BaZnSi (P6₃/mmc) / PBEsol (remark: without LO-TO splitting) / highest-frequency Γ mode without LO–TO splitting: 259 1/cm
Hg₂GeSiSb₄ (I4̄) / MACE-MPA-0 (machine-learned potential) / min. optical phonon freq. at Γ (imag. as negative): 20.90 1/cm
kotulskite (PdTe) (P63/mmc), +1.2% uniaxial strain along [1-100] / r²SCAN (remark: without LO-TO splitting) / highest-frequency Γ mode without LO–TO splitting: 168 1/cm
Sr₂AuCu (Fm3̄m) / r²SCAN / min. optical phonon freq. at Γ (imag. as negative): 54.76 1/cm / electron-phonon coupling constant λ: 0.431 / electron MFP at 300 K: 7.263 nm
Ga3AlSb4 (Amm2), +2.4% uniaxial strain along [001], other dimensions held / r²SCAN / min. optical phonon freq. at Γ (imag. as negative): 46.36 1/cm
Ba₂Ag (I4/mmm) / PBEsol / formation energy per atom: -0.16 eV atom⁻¹
MgIn₂SnS₄ (I4̄2m) / PET-OMAD-S (machine-learned potential) / highest Γ-point phonon frequency of the simulation cell: 365.5 1/cm
BaSrZnAg (F4̄3m) / PBEsol / elastic stiffness constant C44: 18.24 GPa / direction-averaged ωp: 4.211 eV / orientation-averaged ρλ product: 14.41 10⁻¹⁶ Ω m² / isotropic Poisson ratio (VRH): 0.267 / longitudinal sound speed in the polycrystalline material: 2.988 km s⁻¹ / polycrystalline shear wave velocity: 1.685 km s⁻¹
MgBe3Se4 (P63mc) / PET-OMat-S+D3(BJ) (machine-learned potential) / formation energy per atom: -0.83 eV atom⁻¹
SrBi₂HfO₆ (R3), at 4 GPa / evGW@r2SCAN / theoretical direct gap Eg,dir: 4.442 eV
K₃ZnF₆ (P1̄) / HSE03 (remark: doubtful: a missing or small moment may come from starting with too little spin, or none) / theoretical bandgap: 0.00 eV
Ti₃MoIn₂ (P4/mmm) / PET-MAD-S 1.6 (machine-learned potential) (remark: without LO-TO splitting) / highest-frequency Γ mode without LO–TO splitting: 287 1/cm
RbNa2AgSO (Pmn21) / r²SCAN / mean interatomic distance between sulfur and its 4 nearest neighbouring atoms: 2.585 Å
Sc₂TiN₂ (R3̄m) / r²SCAN / near-Fermi-level density of states (DOS, window half-width ≈ 0.2 eV): 0.440 states/eV per atom / ab-plane unscreened plasma frequency: 2.757 eV / orientation-averaged ρλ product: 28.31 10⁻¹⁶ Ω m² / basal-plane resistivity scaling figure of merit (ρ0λ): 21.44 10⁻¹⁶ Ω m² / ρ0 × λ (∥ c): 78.80 10⁻¹⁶ Ω m²
CdZn₄S₃Se₂ (R3m) / PBEsol+D3(BJ) / harmonic average of the effective mass of holes over crystal directions: 0.340 m_e
MgCdZn₃Te₅ (R3m) / Hartree-Fock+SOC / volume per atom: 34.0 Å3/atom